DFT results

Q: What does r2SCAN+rVV10 give for Rb3Cu2Cl7 (space group Ccce, No. 68)?
A: The maximum on-site magnetic moment is 0.50 Bohr magnetons, the μ0M is 0.00 T and the energy by which FM order is favored over the best competing order is -77 meV per magnetic atom.

Task: estimate the GGA-PBE result for Li2BaZnSbAs (space group C2/m).
Answer: V/N 24.2 A^3/atom